Relaxed structures from a DFT study of Pt on Nb's site at the 1/2⟨111⟩ screw dislocation in Nb (Im-3m)

They can include metastable forms and reference structures, such as a clean host or a free molecule. Learned potentials proposed many of the starting structures, and made any amorphous part.

The defect in the dipole's cell (Nb404Pt), relaxed in PBEsol with the first 222 atoms held:
405
Lattice="20.0833 -20.8592 1.4861 20.0833 20.8592 -1.4861 0 0 8.5031" pbc="T T T"
Nb 20.99 17.399 -1.175
Nb 11.526 10.426 -0.655
Nb 15.645 8.146 -0.403
Nb 15.648 12.7 -0.422
Nb 23.69 12.772 -0.394
Nb 19.711 10.424 -0.332
Nb 19.703 15.042 -0.294
Nb 15.62 3.591 -0.241
Nb 6.013 5.881 -0.106
Nb 19.572 19.676 -0.13
Nb 15.473 -1.025 0.122
Nb 10.142 3.651 0.221
Nb 10.147 8.156 0.206
Nb 4.822 -1.022 0.353
Nb 26.31 12.783 0.428
Nb 14.277 5.873 0.534
Nb 14.278 10.423 0.451
Nb 11.457 -8.085 0.644
Nb 11.462 -3.385 0.558
Nb 18.362 8.129 0.621
Nb 18.365 12.718 0.604
Nb 22.359 15.099 0.624
Nb 8.775 1.329 0.714
Nb 4.669 3.598 0.686
Nb 18.322 17.317 0.713
Nb 7.535 -5.726 0.917
Nb 14.212 1.311 0.86
Nb 8.76 5.883 1.038
Nb 18.024 -5.757 1.225
Nb 3.562 -3.392 1.203
Nb 7.447 -1.036 1.178
Nb 18.022 -15.104 1.255
Nb 22.016 -12.722 1.275
Nb 18.009 -10.43 1.293
Nb 14.088 -3.372 1.294
Nb 12.903 8.155 1.34
Nb 26.103 -10.428 1.428
Nb 14.072 -8.076 1.438
Nb 3.401 1.272 1.47
Nb 12.898 3.611 1.486
Nb 17.011 10.423 1.508
Nb 24.991 15.132 1.475
Nb 17.003 5.857 1.586
Nb 21.047 12.747 1.558
Nb 17.01 14.989 1.551
Nb 10.148 -5.739 1.67
Nb 10.145 -1.034 1.655
Nb 20.99 17.399 1.659
Nb 7.389 3.617 1.793
Nb 20.809 -19.681 2.008
Nb 6.207 -3.37 2.03
Nb 16.736 -3.391 2.119
Nb 12.847 -1.041 2.131
Nb 20.678 -15.047 2.173
Nb 20.67 -10.429 2.211
Nb 11.53 5.879 2.225
Nb 11.526 10.426 2.18
Nb 16.691 -12.777 2.273
Nb 24.733 -12.705 2.3
Nb 16.692 -8.084 2.259
Nb 2.158 -1.094 2.29
Nb 12.761 -5.727 2.421
Nb 6.077 1.315 2.434
Nb 15.645 8.146 2.431
Nb 15.648 12.7 2.413
Nb 23.69 12.772 2.44
Nb 28.855 -10.43 2.534
Nb 19.711 10.424 2.502
Nb 19.703 15.042 2.541
Nb 11.511 1.324 2.578
Nb 15.62 3.591 2.593
Nb 8.84 -8.084 2.707
Nb 6.013 5.881 2.729
Nb 19.572 19.676 2.705
Nb 8.831 -3.384 2.768
Nb 15.473 -1.025 2.956
Nb 10.147 8.156 3.04
Nb 19.392 -17.403 3.054
Nb 19.336 -8.107 3.14
Nb 10.142 3.651 3.055
Nb 23.371 -14.994 3.162
Nb 19.334 -12.752 3.156
Nb 23.37 -10.428 3.205
Nb 15.388 -5.726 3.211
Nb 4.822 -1.022 3.187
Nb 15.38 -10.431 3.275
Nb 14.278 10.423 3.285
Nb 26.31 12.783 3.262
Nb 27.473 -12.699 3.39
Nb 11.462 -3.385 3.392
Nb 14.277 5.873 3.369
Nb 18.365 12.718 3.439
Nb 11.457 -8.085 3.478
Nb 8.775 1.329 3.548
Nb 4.669 3.598 3.52
Nb 18.362 8.129 3.456
Nb 22.359 15.099 3.459
Nb 18.322 17.317 3.547
Nb 14.212 1.311 3.694
Nb 7.535 -5.726 3.752
Nb 8.76 5.883 3.872
Nb 22.059 -17.322 4
Nb 3.562 -3.392 4.038
Nb 7.447 -1.036 4.012
Nb 18.022 -15.104 4.089
Nb 22.016 -12.722 4.109
Nb 18.009 -10.43 4.128
Nb 18.024 -5.757 4.059
Nb 14.088 -3.372 4.128
Nb 12.903 8.155 4.175
Nb 26.103 -10.428 4.262
Nb 14.072 -8.076 4.272
Nb 3.401 1.272 4.305
Nb 12.898 3.611 4.321
Nb 17.011 10.423 4.342
Nb 24.991 15.132 4.309
Nb 17.003 5.857 4.421
Nb 21.047 12.747 4.392
Nb 17.01 14.989 4.386
Nb 10.148 -5.739 4.504
Nb 10.145 -1.034 4.489
Nb 20.99 17.399 4.494
Nb 7.389 3.617 4.627
Nb 20.809 -19.681 4.843
Nb 6.207 -3.37 4.864
Nb 20.678 -15.047 5.007
Nb 20.67 -10.429 5.046
Nb 16.736 -3.391 4.953
Nb 12.847 -1.041 4.966
Nb 11.526 10.426 5.014
Nb 16.691 -12.777 5.107
Nb 24.733 -12.705 5.135
Nb 16.692 -8.084 5.093
Nb 2.158 -1.094 5.124
Nb 11.53 5.879 5.059
Nb 15.648 12.7 5.247
Nb 12.761 -5.727 5.255
Nb 6.077 1.315 5.268
Nb 15.645 8.146 5.265
Nb 19.711 10.424 5.336
Nb 23.69 12.772 5.275
Nb 28.855 -10.43 5.368
Nb 11.511 1.324 5.412
Nb 15.62 3.591 5.428
Nb 19.703 15.042 5.375
Nb 8.84 -8.084 5.541
Nb 19.572 19.676 5.539
Nb 8.831 -3.384 5.602
Nb 6.013 5.881 5.563
Nb 15.473 -1.025 5.79
Nb 19.392 -17.404 5.888
Nb 10.142 3.651 5.89
Nb 10.147 8.156 5.874
Nb 23.371 -14.994 5.996
Nb 19.334 -12.752 5.99
Nb 23.37 -10.427 6.039
Nb 19.336 -8.107 5.975
Nb 15.388 -5.726 6.045
Nb 4.822 -1.022 6.022
Nb 15.38 -10.431 6.11
Nb 14.278 10.423 6.12
Nb 26.31 12.783 6.096
Nb 27.473 -12.699 6.225
Nb 11.462 -3.385 6.226
Nb 14.277 5.873 6.203
Nb 11.457 -8.085 6.313
Nb 18.362 8.129 6.29
Nb 18.365 12.718 6.273
Nb 22.359 15.099 6.293
Nb 8.775 1.329 6.382
Nb 4.669 3.598 6.355
Nb 18.322 17.317 6.382
Nb 14.212 1.311 6.529
Nb 7.535 -5.726 6.586
Nb 8.76 5.883 6.706
Nb 22.059 -17.322 6.834
Nb 7.447 -1.036 6.847
Nb 18.022 -15.104 6.923
Nb 22.016 -12.722 6.943
Nb 18.024 -5.757 6.894
Nb 3.562 -3.392 6.872
Nb 18.009 -10.43 6.962
Nb 14.088 -3.372 6.962
Nb 12.903 8.155 7.009
Nb 26.103 -10.428 7.097
Nb 14.072 -8.075 7.106
Nb 3.401 1.272 7.139
Nb 24.991 15.132 7.143
Nb 12.898 3.611 7.155
Nb 17.011 10.423 7.177
Nb 21.047 12.747 7.226
Nb 17.01 14.989 7.22
Nb 10.148 -5.739 7.339
Nb 10.145 -1.034 7.324
Nb 17.003 5.857 7.255
Nb 7.389 3.617 7.461
Nb 20.809 -19.681 7.677
Nb 6.207 -3.37 7.699
Nb 20.678 -15.047 7.841
Nb 16.736 -3.391 7.787
Nb 12.847 -1.041 7.8
Nb 16.691 -12.777 7.942
Nb 20.67 -10.429 7.88
Nb 16.692 -8.084 7.927
Nb 11.53 5.879 7.894
Nb 24.733 -12.705 7.969
Nb 2.158 -1.094 7.958
Nb 12.761 -5.727 8.089
Nb 6.077 1.315 8.103
Nb 28.855 -10.43 8.202
Nb 11.511 1.324 8.247
Nb 8.84 -8.084 8.375
Nb 8.831 -3.384 8.437
Nb 19.392 -17.403 8.723
Nb 23.371 -14.994 8.831
Nb 19.334 -12.752 8.824
Nb 19.336 -8.107 8.809
Nb 15.38 -10.431 8.944
Nb 23.37 -10.427 8.874
Nb 15.388 -5.726 8.88
Nb 27.473 -12.699 9.059
Nb 22.059 -17.322 9.669
Nb 27.619 10.422 -0.59
Nb 23.689 8.083 -0.383
Nb 19.696 5.808 -0.263
Nb 34.167 3.362 -0.154
Nb 19.566 1.175 -0.065
Nb 30.193 1.023 0.148
Nb 30.212 5.7 0.208
Nb 27.489 -3.581 0.406
Nb 36.98 -1.274 0.409
Nb 26.311 8.071 0.448
Nb 26.254 3.41 0.6
Nb 22.373 10.427 0.588
Nb 32.929 1.027 0.697
Nb 36.819 3.389 0.675
Nb 22.349 5.757 0.653
Nb 31.619 -5.89 0.846
Nb 22.248 1.091 0.85
Nb 18.314 3.532 0.762
Nb 26.198 -1.269 1.025
Nb 18.14 -1.098 1.014
Nb 32.831 5.706 0.96
Nb 22.078 -3.531 1.112
Nb 35.716 -3.603 1.193
Nb 31.61 -1.313 1.166
Nb 28.926 8.063 1.237
Nb 22.022 -8.131 1.26
Nb 26.106 -5.86 1.344
Nb 28.887 3.348 1.313
Nb 12.906 12.695 1.323
Nb 14.067 -12.795 1.45
Nb 25.004 10.426 1.439
Nb 35.556 1.02 1.524
Nb 24.979 5.739 1.516
Nb 21.043 8.104 1.573
Nb 10.149 -10.439 1.681
Nb 30.23 -8.162 1.674
Nb 30.254 -3.668 1.664
Nb 24.905 1.045 1.746
Nb 20.983 3.453 1.7
Nb 16.892 1.265 1.822
Nb 20.819 -1.183 1.937
Nb 31.526 3.358 1.927
Nb 34.369 -5.886 1.985
Nb 31.538 8.067 2.006
Nb 20.688 -5.812 2.141
Nb 24.771 -3.579 2.126
Nb 28.926 -1.407 2.247
Nb 27.62 10.423 2.245
Nb 24.738 -8.144 2.284
Nb 34.311 -1.322 2.28
Nb 27.614 5.699 2.296
Nb 38.224 1.09 2.423
Nb 12.763 -10.438 2.471
Nb 28.849 -5.882 2.494
Nb 27.566 1.003 2.538
Nb 23.69 8.079 2.457
Nb 23.647 3.386 2.594
Nb 19.696 5.808 2.572
Nb 34.173 3.362 2.679
Nb 19.571 1.174 2.762
Nb 33.001 -3.626 2.921
Nb 23.512 -1.254 2.876
Nb 19.402 -3.459 3.005
Nb 30.254 1.01 2.985
Nb 30.228 5.722 3.048
Nb 23.385 -5.852 3.127
Nb 15.384 -15.141 3.237
Nb 27.486 -3.61 3.248
Nb 36.986 -1.276 3.242
Nb 26.314 8.071 3.283
Nb 27.476 -8.156 3.374
Nb 26.294 3.349 3.423
Nb 22.373 10.427 3.421
Nb 32.939 1.024 3.53
Nb 36.823 3.39 3.509
Nb 22.353 5.752 3.491
Nb 18.313 3.532 3.595
Nb 31.623 -5.894 3.682
Nb 22.235 1.088 3.69
Nb 18.14 -1.097 3.847
Nb 32.837 5.708 3.794
Nb 22.079 -3.526 3.945
Nb 26.192 -1.289 3.87
Nb 35.715 -3.604 4.028
Nb 31.633 -1.345 4.01
Nb 22.021 -8.132 4.095
Nb 28.909 3.351 4.14
Nb 28.922 8.064 4.073
Nb 26.111 -5.862 4.182
Nb 12.907 12.694 4.159
Nb 14.068 -12.794 4.284
Nb 24.99 5.728 4.339
Nb 25.005 10.426 4.275
Nb 35.566 1.019 4.355
Nb 21.044 8.105 4.408
Nb 10.15 -10.439 4.516
Nb 30.232 -8.163 4.509
Nb 30.249 -3.657 4.501
Nb 20.983 3.455 4.531
Nb 24.927 1.032 4.586
Nb 16.89 1.266 4.655
Nb 34.372 -5.891 4.82
Nb 20.813 -1.187 4.769
Nb 31.547 3.377 4.764
Nb 31.538 8.07 4.842
Nb 20.689 -5.81 4.975
Nb 24.771 -3.58 4.951
Nb 24.739 -8.143 5.12
Nb 28.901 -1.338 5.056
Nb 34.312 -1.325 5.117
Nb 27.616 5.697 5.138
Nb 27.622 10.421 5.079
Nb 12.764 -10.436 5.304
Nb 28.852 -5.88 5.329
Nb 38.223 1.09 5.259
Nb 23.69 8.08 5.291
Nb 23.647 3.385 5.424
Nb 19.696 5.808 5.406
Nb 27.581 1.027 5.457
Nb 34.173 3.365 5.513
Nb 19.569 1.175 5.597
Nb 23.509 -1.254 5.719
Nb 32.998 -3.628 5.759
Nb 19.4 -3.46 5.839
Nb 30.33 1.022 5.794
Nb 30.228 5.723 5.872
Nb 23.388 -5.85 5.964
Nb 15.387 -15.138 6.073
Nb 27.491 -3.581 6.083
Nb 36.98 -1.277 6.078
Nb 26.311 8.064 6.116
Nb 27.477 -8.152 6.209
Nb 26.273 3.362 6.262
Nb 36.82 3.392 6.345
Nb 22.354 5.754 6.323
Nb 22.374 10.426 6.255
Nb 32.951 1.026 6.365
Nb 18.313 3.533 6.431
Nb 31.618 -5.885 6.513
Nb 22.218 1.092 6.511
Nb 32.835 5.711 6.632
Nb 26.184 -1.263 6.698
Nb 18.14 -1.097 6.683
Nb 22.083 -3.53 6.78
Nb 22.024 -8.129 6.929
Nb 35.715 -3.605 6.863
Nb 31.596 -1.342 6.856
Nb 28.925 8.066 6.905
Nb 26.11 -5.853 7.017
Nb 28.898 3.339 6.985
Nb 12.907 12.693 6.991
Nb 14.068 -12.793 7.12
Nb 25.005 10.427 7.109
Nb 35.561 1.021 7.192
Nb 24.992 5.715 7.179
Nb 21.043 8.105 7.241
Nb 30.231 -8.159 7.344
Nb 30.24 -3.648 7.332
Nb 10.151 -10.437 7.351
Nb 24.848 1.041 7.408
Nb 20.978 3.457 7.368
Nb 16.89 1.266 7.488
Nb 20.811 -1.186 7.604
Nb 31.526 3.362 7.603
Nb 34.367 -5.886 7.654
Nb 31.535 8.067 7.679
Nb 20.689 -5.809 7.81
Nb 24.782 -3.552 7.791
Nb 28.86 -1.281 7.891
Nb 24.74 -8.141 7.954
Nb 34.303 -1.321 7.953
Nb 27.609 5.707 7.969
Nb 12.764 -10.436 8.139
Nb 38.224 1.09 8.093
Nb 28.849 -5.874 8.162
Pt 27.42 1.109 8.252
Nb 23.635 3.393 8.26
Nb 32.993 -3.619 8.589
Nb 23.5 -1.25 8.55
Nb 19.4 -3.458 8.674
Nb 23.387 -5.848 8.794
Nb 15.386 -15.138 8.908
Nb 27.476 -8.154 9.041

The defect in the dipole's cell (Nb404Pt), relaxed in PBEsol with the first 222 atoms held:
405
Lattice="20.0833 -20.8592 1.4861 20.0833 20.8592 -1.4861 0 0 8.5031" pbc="T T T"
Nb 20.99 17.399 -1.175
Nb 27.617 10.427 -0.593
Nb 15.645 8.146 -0.403
Nb 23.69 12.772 -0.394
Nb 19.699 5.807 -0.261
Nb 19.711 10.424 -0.332
Nb 19.703 15.042 -0.294
Nb 15.62 3.591 -0.241
Nb 6.013 5.881 -0.106
Nb 15.473 -1.025 0.122
Nb 10.142 3.651 0.221
Nb 10.147 8.156 0.206
Nb 4.822 -1.022 0.353
Nb 26.31 12.783 0.428
Nb 14.277 5.873 0.534
Nb 11.457 -8.085 0.644
Nb 11.462 -3.385 0.558
Nb 18.362 8.129 0.621
Nb 22.372 10.425 0.586
Nb 18.365 12.718 0.604
Nb 22.359 15.099 0.624
Nb 8.775 1.329 0.714
Nb 4.669 3.598 0.686
Nb 18.316 3.533 0.764
Nb 7.535 -5.726 0.917
Nb 14.212 1.311 0.86
Nb 8.76 5.883 1.038
Nb 18.024 -5.757 1.225
Nb 3.562 -3.392 1.203
Nb 7.447 -1.036 1.178
Nb 18.022 -15.104 1.255
Nb 22.016 -12.722 1.275
Nb 18.009 -10.43 1.293
Nb 14.088 -3.372 1.294
Nb 12.903 8.155 1.34
Nb 14.072 -8.076 1.438
Nb 25.001 10.426 1.438
Nb 3.401 1.272 1.47
Nb 12.898 3.611 1.486
Nb 17.011 10.423 1.508
Nb 24.991 15.132 1.475
Nb 17.003 5.857 1.586
Nb 21.045 8.102 1.573
Nb 21.047 12.747 1.558
Nb 10.149 -10.432 1.682
Nb 10.148 -5.739 1.67
Nb 10.145 -1.034 1.655
Nb 20.99 17.399 1.659
Nb 16.892 1.268 1.823
Nb 7.389 3.617 1.793
Nb 20.809 -19.681 2.008
Nb 6.207 -3.37 2.03
Nb 16.736 -3.391 2.119
Nb 12.847 -1.041 2.131
Nb 20.678 -15.047 2.173
Nb 20.67 -10.429 2.211
Nb 11.53 5.879 2.225
Nb 27.617 10.427 2.242
Nb 16.691 -12.777 2.273
Nb 24.733 -12.705 2.3
Nb 16.692 -8.084 2.259
Nb 2.158 -1.094 2.29
Nb 12.761 -5.727 2.421
Nb 6.077 1.315 2.434
Nb 15.645 8.146 2.431
Nb 23.69 12.772 2.44
Nb 12.764 -10.432 2.472
Nb 19.711 10.424 2.502
Nb 19.703 15.042 2.541
Nb 11.511 1.324 2.578
Nb 15.62 3.591 2.593
Nb 19.699 5.807 2.573
Nb 8.84 -8.084 2.707
Nb 6.013 5.881 2.729
Nb 8.831 -3.384 2.768
Nb 15.473 -1.025 2.956
Nb 10.147 8.156 3.04
Nb 19.392 -17.403 3.054
Nb 19.336 -8.107 3.14
Nb 10.142 3.651 3.055
Nb 23.371 -14.994 3.162
Nb 19.334 -12.752 3.156
Nb 15.388 -5.726 3.211
Nb 4.822 -1.022 3.187
Nb 15.38 -10.431 3.275
Nb 26.31 12.783 3.262
Nb 27.473 -12.699 3.39
Nb 11.462 -3.385 3.392
Nb 14.277 5.873 3.369
Nb 22.372 10.425 3.42
Nb 18.365 12.718 3.439
Nb 11.457 -8.085 3.478
Nb 8.775 1.329 3.548
Nb 4.669 3.598 3.52
Nb 18.362 8.129 3.456
Nb 22.359 15.099 3.459
Nb 18.316 3.533 3.599
Nb 14.212 1.311 3.694
Nb 7.535 -5.726 3.752
Nb 8.76 5.883 3.872
Nb 22.059 -17.322 4
Nb 3.562 -3.392 4.038
Nb 7.447 -1.036 4.012
Nb 18.022 -15.104 4.089
Nb 22.016 -12.722 4.109
Nb 18.009 -10.43 4.128
Nb 18.024 -5.757 4.059
Nb 14.088 -3.372 4.128
Nb 12.903 8.155 4.175
Nb 14.072 -8.076 4.272
Nb 3.401 1.272 4.305
Nb 12.898 3.611 4.321
Nb 17.011 10.423 4.342
Nb 25.001 10.426 4.272
Nb 24.991 15.132 4.309
Nb 17.003 5.857 4.421
Nb 21.044 8.102 4.407
Nb 21.047 12.747 4.392
Nb 10.149 -10.432 4.517
Nb 10.148 -5.739 4.504
Nb 10.145 -1.034 4.489
Nb 20.99 17.399 4.494
Nb 7.389 3.617 4.627
Nb 16.892 1.268 4.657
Nb 20.809 -19.681 4.843
Nb 6.207 -3.37 4.864
Nb 20.678 -15.047 5.007
Nb 20.67 -10.429 5.046
Nb 16.736 -3.391 4.953
Nb 12.847 -1.041 4.966
Nb 16.691 -12.777 5.107
Nb 24.733 -12.705 5.135
Nb 16.692 -8.084 5.093
Nb 2.158 -1.094 5.124
Nb 11.53 5.879 5.059
Nb 27.617 10.427 5.076
Nb 12.764 -10.432 5.306
Nb 12.761 -5.727 5.255
Nb 6.077 1.315 5.268
Nb 15.645 8.146 5.265
Nb 19.711 10.424 5.336
Nb 23.69 12.772 5.275
Nb 11.511 1.324 5.412
Nb 15.62 3.591 5.428
Nb 19.699 5.807 5.407
Nb 19.703 15.042 5.375
Nb 8.84 -8.084 5.541
Nb 8.831 -3.384 5.602
Nb 6.013 5.881 5.563
Nb 15.473 -1.025 5.79
Nb 19.392 -17.404 5.888
Nb 10.142 3.651 5.89
Nb 10.147 8.156 5.874
Nb 23.371 -14.994 5.996
Nb 19.334 -12.752 5.99
Nb 19.336 -8.107 5.975
Nb 15.388 -5.726 6.045
Nb 4.822 -1.022 6.022
Nb 15.38 -10.431 6.11
Nb 26.31 12.783 6.096
Nb 27.473 -12.699 6.225
Nb 11.462 -3.385 6.226
Nb 14.277 5.873 6.203
Nb 11.457 -8.085 6.313
Nb 18.362 8.129 6.29
Nb 22.372 10.425 6.254
Nb 18.365 12.718 6.273
Nb 22.359 15.099 6.293
Nb 8.775 1.329 6.382
Nb 18.316 3.533 6.433
Nb 4.669 3.598 6.355
Nb 14.212 1.311 6.529
Nb 7.535 -5.726 6.586
Nb 8.76 5.883 6.706
Nb 22.059 -17.322 6.834
Nb 7.447 -1.036 6.847
Nb 18.022 -15.104 6.923
Nb 22.016 -12.722 6.943
Nb 18.024 -5.757 6.894
Nb 3.562 -3.392 6.872
Nb 18.009 -10.43 6.962
Nb 14.088 -3.372 6.962
Nb 12.903 8.155 7.009
Nb 14.072 -8.075 7.106
Nb 3.401 1.272 7.139
Nb 25.001 10.426 7.107
Nb 24.991 15.132 7.143
Nb 12.898 3.611 7.155
Nb 21.045 8.102 7.242
Nb 17.011 10.423 7.177
Nb 21.047 12.747 7.226
Nb 10.148 -5.739 7.339
Nb 10.145 -1.034 7.324
Nb 17.003 5.857 7.255
Nb 10.149 -10.432 7.351
Nb 16.892 1.268 7.491
Nb 7.389 3.617 7.461
Nb 20.809 -19.681 7.677
Nb 6.207 -3.37 7.699
Nb 20.678 -15.047 7.841
Nb 16.736 -3.391 7.787
Nb 12.847 -1.041 7.8
Nb 16.691 -12.777 7.942
Nb 20.67 -10.429 7.88
Nb 16.692 -8.084 7.927
Nb 11.53 5.879 7.894
Nb 24.733 -12.705 7.969
Nb 2.158 -1.094 7.958
Nb 12.764 -10.432 8.14
Nb 12.761 -5.727 8.089
Nb 6.077 1.315 8.103
Nb 11.511 1.324 8.247
Nb 8.84 -8.084 8.375
Nb 8.831 -3.384 8.437
Nb 19.392 -17.403 8.723
Nb 23.371 -14.994 8.831
Nb 19.334 -12.752 8.824
Nb 19.336 -8.107 8.809
Nb 15.38 -10.431 8.944
Nb 15.388 -5.726 8.88
Nb 27.473 -12.699 9.059
Nb 22.059 -17.322 9.669
Nb 11.527 10.423 -0.654
Nb 23.688 8.082 -0.38
Nb 15.651 12.704 -0.424
Nb 34.163 3.354 -0.153
Nb 19.575 1.174 -0.069
Nb 19.569 19.677 -0.127
Nb 30.186 0.995 0.246
Nb 30.238 5.724 0.214
Nb 27.503 -3.599 0.39
Nb 36.971 -1.274 0.408
Nb 26.311 8.073 0.442
Nb 14.279 10.426 0.451
Nb 26.28 3.391 0.589
Nb 32.895 1.026 0.705
Nb 36.814 3.381 0.676
Nb 22.355 5.755 0.652
Nb 18.32 17.322 0.712
Nb 31.627 -5.896 0.834
Nb 22.254 1.084 0.856
Nb 26.193 -1.306 1.027
Nb 18.145 -1.096 1.015
Nb 32.847 5.717 0.958
Nb 22.085 -3.533 1.113
Nb 31.577 -1.355 1.146
Nb 35.703 -3.591 1.188
Nb 28.927 8.077 1.236
Nb 22.02 -8.132 1.259
Nb 28.915 3.369 1.322
Nb 12.911 12.691 1.325
Nb 14.072 -12.791 1.449
Nb 26.101 -10.428 1.429
Nb 26.112 -5.886 1.354
Nb 35.547 1.012 1.527
Nb 24.991 5.725 1.503
Nb 17.008 14.996 1.548
Nb 30.233 -8.166 1.674
Nb 30.269 -3.705 1.699
Nb 24.921 1.024 1.749
Nb 20.988 3.45 1.703
Nb 20.822 -1.185 1.941
Nb 34.369 -5.881 1.981
Nb 31.547 3.377 1.952
Nb 31.544 8.077 2.006
Nb 20.69 -5.81 2.14
Nb 24.79 -3.593 2.115
Nb 28.872 -1.341 2.092
Nb 11.529 10.419 2.179
Nb 24.738 -8.147 2.286
Nb 34.293 -1.315 2.282
Nb 27.624 5.726 2.293
Nb 38.219 1.089 2.425
Nb 15.654 12.7 2.41
Nb 28.853 -10.432 2.534
Nb 28.856 -5.891 2.495
Nb 23.689 8.082 2.453
Nb 27.541 1.039 2.552
Nb 23.636 3.393 2.592
Nb 34.166 3.357 2.679
Nb 19.571 19.677 2.707
Nb 19.571 1.174 2.764
Nb 32.987 -3.619 2.915
Nb 23.497 -1.272 2.894
Nb 19.4 -3.458 3.004
Nb 30.237 5.729 3.047
Nb 23.386 -5.853 3.127
Nb 30.211 1.008 3.079
Nb 15.389 -15.143 3.238
Nb 23.37 -10.425 3.207
Nb 27.502 -3.606 3.228
Nb 36.976 -1.274 3.243
Nb 26.311 8.076 3.277
Nb 14.281 10.422 3.287
Nb 27.482 -8.158 3.379
Nb 26.282 3.385 3.413
Nb 32.923 1.027 3.535
Nb 36.818 3.384 3.51
Nb 22.352 5.757 3.487
Nb 18.319 17.32 3.549
Nb 31.63 -5.905 3.68
Nb 22.248 1.088 3.691
Nb 18.142 -1.095 3.849
Nb 32.848 5.718 3.796
Nb 22.079 -3.536 3.95
Nb 26.188 -1.307 3.853
Nb 35.706 -3.596 4.023
Nb 31.571 -1.341 3.979
Nb 22.02 -8.13 4.096
Nb 28.928 8.075 4.071
Nb 26.11 -5.877 4.177
Nb 28.919 3.38 4.16
Nb 12.91 12.693 4.155
Nb 14.073 -12.79 4.285
Nb 26.102 -10.427 4.266
Nb 24.99 5.728 4.333
Nb 35.547 1.013 4.364
Nb 17.008 14.994 4.384
Nb 30.236 -8.171 4.508
Nb 30.24 -3.65 4.521
Nb 20.985 3.45 4.539
Nb 24.905 1.029 4.585
Nb 34.373 -5.883 4.816
Nb 20.818 -1.185 4.777
Nb 31.549 3.372 4.777
Nb 31.545 8.077 4.842
Nb 20.689 -5.807 4.975
Nb 24.782 -3.578 4.96
Nb 28.854 -1.312 5.002
Nb 11.528 10.422 5.015
Nb 24.741 -8.143 5.121
Nb 34.295 -1.318 5.107
Nb 27.623 5.723 5.129
Nb 15.651 12.701 5.245
Nb 28.86 -5.876 5.329
Nb 38.218 1.089 5.26
Nb 23.69 8.079 5.288
Nb 28.854 -10.43 5.37
Nb 27.507 1.093 5.373
Nb 23.639 3.389 5.427
Nb 34.166 3.357 5.517
Nb 19.569 19.677 5.542
Nb 19.57 1.174 5.6
Nb 23.493 -1.263 5.717
Nb 32.976 -3.617 5.753
Nb 19.397 -3.458 5.841
Nb 30.202 1.02 5.912
Nb 30.239 5.724 5.882
Nb 23.372 -10.422 6.041
Nb 23.392 -5.851 5.963
Nb 15.39 -15.142 6.072
Nb 27.505 -3.604 6.056
Nb 36.973 -1.274 6.081
Nb 26.314 8.073 6.112
Nb 14.281 10.421 6.119
Nb 27.482 -8.15 6.214
Nb 26.288 3.379 6.26
Nb 36.814 3.383 6.345
Nb 22.354 5.753 6.321
Nb 32.908 1.005 6.365
Nb 18.318 17.32 6.383
Nb 31.634 -5.91 6.503
Nb 22.246 1.085 6.529
Nb 32.846 5.715 6.631
Nb 26.202 -1.308 6.692
Nb 18.142 -1.095 6.684
Nb 22.079 -3.533 6.781
Nb 31.543 -1.353 6.813
Nb 22.022 -8.129 6.929
Nb 35.701 -3.593 6.856
Nb 28.928 8.078 6.904
Nb 26.122 -5.856 7.023
Nb 28.921 3.369 7.006
Nb 12.91 12.692 6.996
Nb 14.073 -12.791 7.119
Nb 26.103 -10.424 7.099
Nb 35.542 1.013 7.198
Nb 24.992 5.724 7.166
Nb 17.009 14.995 7.218
Nb 30.236 -8.167 7.344
Nb 30.241 -3.657 7.353
Nb 24.93 1.025 7.423
Nb 20.987 3.45 7.373
Nb 34.371 -5.883 7.648
Nb 20.822 -1.187 7.615
Nb 31.541 3.355 7.624
Nb 31.542 8.076 7.674
Nb 20.689 -5.808 7.809
Nb 24.788 -3.582 7.789
Pt 28.825 -1.358 7.8
Nb 34.273 -1.315 7.939
Nb 24.739 -8.143 7.951
Nb 27.623 5.726 7.964
Nb 38.216 1.088 8.094
Nb 28.854 -10.43 8.203
Nb 28.864 -5.869 8.16
Nb 27.544 1.036 8.223
Nb 23.641 3.389 8.259
Nb 32.979 -3.613 8.572
Nb 23.521 -1.271 8.552
Nb 19.401 -3.459 8.674
Nb 23.389 -5.856 8.798
Nb 15.387 -15.144 8.906
Nb 23.37 -10.426 8.876
Nb 27.478 -8.158 9.044
